Task: estimate the GGA-PBEsol result for Co3Si2 [P-6m2] (on the lattice of Ru3Si2).
Answer: mean nearest-neighbour (NN) spacing 2.440 Å and average nearest-neighbor distance at the 11-coordinate Co site 2.619 Å

Task: estimate the GGA-PBEsol result for Zr5CrN6 [Pmmm] (on the lattice of Zr5TiN6).
Answer: mean nearest-neighbour (NN) spacing 2.219 Å and average nearest-neighbor distance at the 6-coordinate Cr site 2.196 Å

Q: What does GGA-PBEsol give for Hf3Nb5N8 [Fmm2] (+3% biaxial strain in the (001) plane, other dimensions held)?
A: The mean nearest-neighbour (NN) spacing is 2.228 Å, the shortest bond length from N to its first coordination sphere is 2.211 Å and the d_max from N to its first coordination shell is 2.293 Å.

Task: estimate the GGA-PBE result for PtPdGeSi [P21/m] (+1% biaxial strain in the (001) plane, other dimensions held).
Answer: mean nearest-neighbour (NN) spacing 2.477 Å, shortest bond length from Ge to its first coordination sphere 2.558 Å and d_max from Ge to its first coordination shell 3.013 Å

Task: estimate the GGA-PBE result for a 2D slab of GeBiInSe4.
Answer: mean nearest-neighbour (NN) spacing 2.742 Å, thickness between the outermost atoms 10.14 Å, lattice parameter a 4.057 Å, lattice parameter b 7.118 Å and average nearest-neighbor distance at the 3-coordinate In site 2.756 Å

Q: What does GGA-PBEsol give for SiGe [P63mc] (-4.5% biaxial strain in the (11-20) plane, other dimensions held)?
A: The mean nearest-neighbour (NN) spacing is 2.314 Å, the shortest bond length from Si to its first coordination sphere is 2.300 Å and the d_max from Si to its first coordination shell is 2.338 Å.

Task: estimate the GGA-PBEsol result for tetrairon nitride [Pm-3m] (-0.5% uniaxial strain along [001]) (remark: doubtful).
Answer: mean nearest-neighbour (NN) spacing 2.000 Å, shortest bond length from Fe to its first coordination sphere 1.841 Å and d_max from Fe to its first coordination shell 2.620 Å

Q: What does r²SCAN give for a 2D slab of PtSSe (on the lattice of SnSSe)?
A: The mean nearest-neighbour (NN) spacing is 2.473 Å, the thickness between the outermost atoms is 2.420 Å and the average nearest-neighbor distance at the 6-coordinate Pt site is 2.483 Å.

Task: estimate the GGA-PBEsol result for InAl5N6 [P3m1] (+1.8% shear strain between [0001] and [11-20]).
Answer: mean nearest-neighbour (NN) spacing 1.907 Å, shortest bond length from N to its first coordination sphere 1.876 Å and d_max from N to its first coordination shell 2.060 Å

Q: What does PBE+D3(BJ) give for PdTa2S2Se4 [C2/m] (+2% biaxial strain in the (010) plane, other dimensions held)?
A: The mean nearest-neighbour (NN) spacing is 2.479 Å, the shortest bond length from Ta to its first coordination sphere is 2.482 Å and the d_max from Ta to its first coordination shell is 2.764 Å.

Q: What does GGA-PBE give for Fe2Mn3Ni3 [P-4m2] (on the lattice of Fe2Pt3Ni3)?
A: The mean nearest-neighbour (NN) spacing is 2.614 Å and the average nearest-neighbor distance at the 12-coordinate Mn site is 2.662 Å.

Task: estimate the GGA-PBE result for a sheet of Sb3BiSe2Te4.
Answer: mean nearest-neighbour (NN) spacing 3.002 Å, thickness between the outermost atoms 7.168 Å, lattice parameter a 4.257 Å, lattice parameter b 7.382 Å and average nearest-neighbor distance at the 6-coordinate Bi site 3.076 Å

Q: What does GGA-PBE give for NbCrC [P3m1] (on the lattice of NbVC)?
A: The mean nearest-neighbour (NN) spacing is 2.066 Å and the average nearest-neighbor distance at the 3-coordinate Cr site is 2.000 Å.

Q: What does GGA-PBEsol give for a sheet of ZnTeO4?
A: The mean nearest-neighbour (NN) spacing is 1.894 Å, the thickness between the outermost atoms is 4.446 Å, the lattice parameter a is 4.875 Å, the lattice parameter b is 4.894 Å and the average nearest-neighbor distance at the 4-coordinate Te site is 1.909 Å.

Q: What does GGA-PBEsol give for CuAlO2 [I-42d] (+2.4% biaxial strain in the (001) plane, other dimensions held)?
A: The mean nearest-neighbour (NN) spacing is 1.878 Å, the shortest bond length from O to its first coordination sphere is 1.791 Å and the d_max from O to its first coordination shell is 1.791 Å.

Q: What does GGA-PBEsol give for Nb4CN3 [R-3m] (+3% shear strain between [0001] and [1-100])?
A: The mean nearest-neighbour (NN) spacing is 2.170 Å, the shortest bond length from C to its first coordination sphere is 2.168 Å and the d_max from C to its first coordination shell is 2.176 Å.

Task: estimate the r²SCAN result for Au2CuSn3 [Cm] (-3% biaxial strain in the (010) plane, other dimensions held).
Answer: mean nearest-neighbour (NN) spacing 2.633 Å, shortest bond length from Au to its first coordination sphere 2.561 Å and d_max from Au to its first coordination shell 2.913 Å

Task: estimate the r²SCAN result for In2GaP3 [Imm2] (-2.4% uniaxial strain along [001], other dimensions held).
Answer: mean nearest-neighbour (NN) spacing 2.409 Å, shortest bond length from Ga to its first coordination sphere 2.343 Å and d_max from Ga to its first coordination shell 2.391 Å

Q: What does GGA-PBE give for NaNbO3 [R3m] (+3.6% biaxial strain in the (11-20) plane, other dimensions held)?
A: The mean nearest-neighbour (NN) spacing is 2.006 Å, the shortest bond length from Na to its first coordination sphere is 2.518 Å and the d_max from Na to its first coordination shell is 2.558 Å.

Q: What does GGA-PBE give for a 2D slab of iron(II) selenide (-2% uniaxial strain along a shortest lattice vector) (remark: doubtful)?
A: The mean nearest-neighbour (NN) spacing is 2.301 Å, the thickness between the outermost atoms is 2.817 Å, the shortest bond length from Se to its first coordination sphere is 2.301 Å, the d_max from Se to its first coordination shell is 2.318 Å and the resulting in-plane strain in the transverse direction is 0.824 %.

Q: What does GGA-PBE give for TaNbFe4In2 [R-3m] (+2.4% biaxial strain in the (0001) plane, other dimensions held)?
A: The mean nearest-neighbour (NN) spacing is 2.646 Å, the shortest bond length from Ta to its first coordination sphere is 2.635 Å and the d_max from Ta to its first coordination shell is 2.710 Å.

Q: What does GGA-PBEsol give for KInClBr [P4mm] (+2% biaxial strain in the (100) plane, other dimensions held)?
A: The mean nearest-neighbour (NN) spacing is 3.269 Å, the shortest bond length from In to its first coordination sphere is 3.332 Å and the d_max from In to its first coordination shell is 4.099 Å.

Task: estimate the r²SCAN result for VW2N3 [Amm2] (+2.25% shear strain between [010] and [100]).
Answer: mean nearest-neighbour (NN) spacing 2.125 Å, shortest bond length from N to its first coordination sphere 2.115 Å and d_max from N to its first coordination shell 2.190 Å

Task: estimate the GGA-PBEsol result for perovskite-type rubidium niobate [Amm2] (+1.2% uniaxial strain along [001]) (remark: doubtful).
Answer: mean nearest-neighbour (NN) spacing 2.080 Å and shortest bond length from O to its first coordination sphere 1.862 Å

Task: estimate the PBE+D3(BJ) result for TaMoN2Br2 [P-6m2] (on the lattice of TaMoN2I2).
Answer: mean nearest-neighbour (NN) spacing 2.381 Å and average nearest-neighbor distance at the 3-coordinate Br site 2.644 Å

Q: What does GGA-PBEsol give for InAlNSb [P3m1] (+4.5% shear strain between [11-20] and [1-100])?
A: The mean nearest-neighbour (NN) spacing is 2.146 Å, the shortest bond length from N to its first coordination sphere is 1.862 Å and the d_max from N to its first coordination shell is 1.862 Å.

Q: What does rev-vdW-DF2 give for TiMoSSe3 [P3m1] (on the lattice of WMoSSe3)?
A: The mean nearest-neighbour (NN) spacing is 2.494 Å and the average nearest-neighbor distance at the 6-coordinate Ti site is 2.527 Å.

Task: estimate the GGA-PBEsol result for Si3GeSn2 [I-4m2] (+4.5% shear strain between [001] and [110]).
Answer: mean nearest-neighbour (NN) spacing 2.499 Å, shortest bond length from Ge to its first coordination sphere 2.441 Å and d_max from Ge to its first coordination shell 2.475 Å

Q: What does GGA-PBE give for calcium titanium oxide [Pm-3m] (on the lattice of SrTiO3)?
A: The mean nearest-neighbour (NN) spacing is 2.135 Å and the average nearest-neighbor distance at the 12-coordinate Ca site is 2.788 Å.

Q: What does GGA-PBE give for rock-salt chromium mononitride (on the lattice of VN)?
A: The mean nearest-neighbour (NN) spacing is 2.060 Å and the average nearest-neighbor distance at the 6-coordinate Cr site is 2.060 Å.

Q: What does GGA-PBEsol give for InGaTe2 [I222] (+2% biaxial strain in the (010) plane, other dimensions held)?
A: The mean nearest-neighbour (NN) spacing is 2.881 Å, the shortest bond length from Te to its first coordination sphere is 2.672 Å and the d_max from Te to its first coordination shell is 2.830 Å.

Q: What does GGA-PBE give for silver diphosphide [P21/c] (+1.5% shear strain between [001] and [010])?
A: The mean nearest-neighbour (NN) spacing is 2.311 Å, the shortest bond length from Ag to its first coordination sphere is 2.500 Å and the d_max from Ag to its first coordination shell is 2.843 Å.